Calculated properties

[HSE06] monoclinic Y₄FeRuCo₂ (#6), (010) in-plane biaxial strain of -0.75%: calculated bandgap energy = 0.00 eV
[PBEsol+DMFT] FePdNi4 (C2/m): calculated bandgap energy = 0.00 eV
[r²SCAN] KBa2BiO5 (Immm), -1.5% biaxial strain in the (010) plane: calculated bandgap energy = 2.14 eV
[PBEsol] InGa2AlP2N2 (P2), -1% uniaxial strain along [010]: calculated bandgap energy = 0.00 eV
[HSE06] monoclinic CuNbS₃ (#12): calculated bandgap energy = 0.71 eV
[HSE12s+SOC] tetragonal Sr₄Au₃Sb (#139), (001) in-plane biaxial strain of -1%: calculated bandgap energy = 0.00 eV
[optB88-vdW] MoSnPt3Se10 (P3m1): calculated bandgap energy = 0.00 eV
[r²SCAN] Ru4NiSi5 (C2/m): calculated bandgap energy = 0.00 eV